Calculated properties

According to hybrid DFT (HSE06), tetragonal TiGeO4 (No. 82) (under biaxial strain of -0.75% in the (001) plane) has a calculated energy band gap of 6.14 eV.
According to DFT (r2SCAN), Mg3Pd4Sn2 (P-3m1) has a density of 7.948 g/cc, a mean nearest-neighbour (NN) spacing of 2.747 Å, a cell parameter a of 4.537 Å, a cell parameter along the c axis of 8.625 Å and a mean distance between the tin site and the 14 closest atoms of 2.989 Å.
At the DFT (PBEsol) level, NiPt3Te4 (Fmmm) (+1% biaxial strain in the (001) plane) shows a volume of 25.6 Å³/atom.
At the BLYP level, hexagonal LaPd2Ga (No. 194) shows a formation energy per atom of -0.86 eV per atom.